{"compound": "HfO₂(1̄11) (monoclinic, hydroxylated, 2.3 terminal OH nm⁻² + 2.3 bridging OH nm⁻²)", "system": "surface Hf atom (bonded to 6 O, and to F of the adsorbate; 1.5 Å below the adsorbate-free surface's top heavy atom; one of 3 alike) beside the adsorbed product of the step O-H* + WF6 → O-WF5* + HF, at a coverage of 0.76/nm²", "method": "PBEsol ΔSCF on r2SCAN+rVV10 geometries", "remark": "its lab check passed, but had no case like this; the product may have lower forms; less sure for a transition metal in a compound", "XPS chemical shift of Hf 4f7/2 from the substrate component [eV]": 0.28}
{"compound": "α-cristobalite SiO2(101) with 4.9 single silanols per nm²", "system": "Hf atom (in C7H11HfN; bonded to N and 5 C, and to 2 O of the surface) of the adsorbed product of the step O-Hf(C5H5)(NMe2)2* + H → O-Hf(C5H5)(NMe2)* + HNMe2 (earlier: HfCp(NMe2)3 binds at O-H and loses NMe2 as HNMe2), coverage 0.61 per nm²", "method": "PBEsol ΔSCF on r2SCAN+rVV10 geometries", "remark": "not checked against measurements; the product may have lower forms; about the mean of a spin-split line; less sure for a transition metal in a compound", "Hf 4f7/2 BE shift vs. Hf bound to 3 N and 5 C in CpHf(NMe2)3 vapor [eV]": 0.45}